DFT results

Calculations on monoclinic Mn$_{5}$Co$_{2}$ (C2/m) with DFT-r2SCAN yield a shear modulus G of 63 GPa and a Young's modulus E of 159 GPa.

With DFT-r2SCAN, we obtain for monoclinic LiAs (lithium monoarsenide) (P2$_{1}$/c) a shear modulus G of 20 GPa and a Young's modulus E of 49 GPa.

With DFT-r2SCAN, we obtain for orthorhombic ScNiSi (Pnma) a shear modulus G of 78 GPa and a Young's modulus E of 199 GPa.

With r²SCAN+rVV10, we obtain for cubic In$_{8}$As$_{7}$P (F$\bar{4}$3m) a shear modulus G of 29 GPa and a Young's modulus E of 76 GPa.

With DFT-r2SCAN, we obtain for orthorhombic Pb$_{3}$O$_{4}$ (lead tetroxide) (Pbam) a shear modulus G of 24 GPa and a Young's modulus E of 61 GPa.

With r²SCAN+rVV10, we obtain for chalcopyrite CuBS$_{2}$ a shear modulus G of 70 GPa and a Young's modulus E of 177 GPa.

Calculations on Gd3Ag4Cd2 (I4/mmm) with DFT-r2SCAN yield a shear modulus G of 24 GPa and a Young's modulus E of 64 GPa.

Calculations on rhombohedral K$_{2}$LiAlH$_{6}$ (R$\bar{3}$m) with DFT-r2SCAN yield a shear modulus G of 24 GPa and a Young's modulus E of 57 GPa.

With DFT-r2SCAN, we obtain for rhombohedral GdNi$_{3}$ (R$\bar{3}$m) a shear modulus G of 59 GPa and a Young's modulus E of 154 GPa.

Calculations on orthorhombic VPt$_{4}$ (Cmmm) with DFT-r2SCAN yield a shear modulus G of 101 GPa and a Young's modulus E of 267 GPa.

Calculations on rhombohedral YGa$_{3}$S$_{6}$ (R$\bar{3}$) with DFT-r2SCAN yield a shear modulus G of 34 GPa and a Young's modulus E of 88 GPa.

With DFT-r2SCAN, we obtain for MgIn2Ge2 (P-3m1) a shear modulus G of 16 GPa and a Young's modulus E of 43 GPa.

Calculations on monoclinic Nd$_{5}$Ru$_{2}$O$_{12}$ (C2/m) with DFT-r2SCAN yield a shear modulus G of 65 GPa and a Young's modulus E of 171 GPa.

With DFT-r2SCAN, we obtain for tetragonal Ra$_{2}$HCl$_{2}$F (P4/nmm) a shear modulus G of 17 GPa and a Young's modulus E of 45 GPa.

Calculations on monoclinic Sr$_{2}$NdMn$_{3}$O$_{9}$ (C2/c) with DFT-r2SCAN yield a shear modulus G of 89 GPa and a Young's modulus E of 229 GPa.

Calculations on monoclinic Fe$_{5}$Co$_{4}$Ge (C2/m) with DFT-r2SCAN yield a shear modulus G of 109 GPa and a Young's modulus E of 274 GPa.

With DFT-r2SCAN, we obtain for rhombohedral Ca$_{4}$N$_{2}$BrF (R$\bar{3}$m) a shear modulus G of 43 GPa and a Young's modulus E of 106 GPa.

Calculations on pyrochlore thulium stannate with DFT-r2SCAN yield a shear modulus G of 106.8 GPa and a Young's modulus E of 271 GPa.

With DFT-r2SCAN, we obtain for cubic Ta$_{2}$MoTc (Fm$\bar{3}$m) a shear modulus G of 113 GPa and a Young's modulus E of 297 GPa.

With DFT-r2SCAN, we obtain for trigonal SnV$_{2}$O$_{6}$ (P$\bar{3}$1m) a shear modulus G of 113 GPa and a Young's modulus E of 291 GPa.

With DFT-r2SCAN, we obtain for cubic Mg$_{2}$RuH$_{6}$ (Fm$\bar{3}$m) a shear modulus G of 57 GPa and a Young's modulus E of 139 GPa.

With DFT-r2SCAN, we obtain for Cu4GaSn (Cmcm) a shear modulus G of 45 GPa and a Young's modulus E of 121 GPa.

With DFT-r2SCAN, we obtain for Cr2VO6 (P42/mnm) a shear modulus G of 118 GPa and a Young's modulus E of 306 GPa.

Calculations on trigonal Mg$_{3}$Se$_{2}$S (P$\bar{3}$m1) with DFT-r2SCAN yield a shear modulus G of 49 GPa and a Young's modulus E of 120 GPa.